A surface Ti atom (bonded to 5 N, and to Cl of the adsorbate; 0.1 Å below the adsorbate-free surface's top heavy atom; one of 3 alike) beside intact adsorbed SiHCl3 on bare TiN(100) (coverage 0.86 per nm²) was studied in r2SCAN on r2SCAN+rVV10 geometries (remark: at best metastable, as a reacted form is lower), where its ground-state Bader charge of Ti equals 1.81 e, its QTAIM charge of Ti in the presence of the core hole, including the hole's charge equals 1.43 e and its max–min spread in initial-state Ti 2p3/2 chemical shifts among like atoms equals 0.06 eV.